monoclinic Ga$_2$O$_3$, vacancy–hydrogen defect pair (v$_\text{Ga}$–H$_\text{i}$), Ga site with 4 O ligands, mean bond length 1.84 Å, net spin moment 1 μB when the charge is +1 and 2 μB when it is 0, metastable geometry at charge +1; DD-r2SCAN + one-dimensional multiphonon theory with HSE06 coupling (remark: may be a broken-symmetry spin state; one charge is never the lowest (negative U); the spin is unsure; the host also self-traps holes; from an extrapolated curve; other routes probably dominate; such values missed their lab check badly, and real capture can be far faster); direct multiphonon capture cross-section at 300 K (hole capture at charge 0) 5e-18 cm²
4H-SiC (space group P63mc), Si on C's site next to interstitial F, on the hexagonal site of C, net spin 0 μB at charge +1 and 1 μB at charge 0, in a metastable form at charge +1; DD-r2SCAN + one-dimensional multiphonon theory with HSE06 coupling (remark: one charge is never the lowest (negative U); the carrier changes its orbital on the way; one vibration describes it poorly; such values missed their lab check badly, and real capture can be far faster); direct multiphonon capture cross-section at 300 K (hole capture at charge 0) 1.1e-16 cm²
wurtzite GaN (space group P6$_3$mc, No. 186), germanium–vacancy defect pair (Ge$_\text{Ga}$–v$_\text{N}$), total magnetic moment 1 μB for q = +1 and 0 μB for q = 0; HSE06 + one-dimensional multiphonon theory (remark: other routes probably dominate; such values missed their lab check badly, and real capture can be far faster); direct multiphonon capture cross-section at 300 K (electron capture at charge +1) 6.7e-15 cm²; direct multiphonon capture cross-section at 150 K (electron capture at charge +1) 1.3e-14 cm²; direct multiphonon capture cross-section at 450 K (electron capture at charge +1) 4.3e-15 cm²; direct multiphonon capture coefficient at 300 K (electron capture at charge +1) 1.7e-07 cm³/s; activation energy of the capture cross-section near 300 K (electron capture at charge +1) -0.03 eV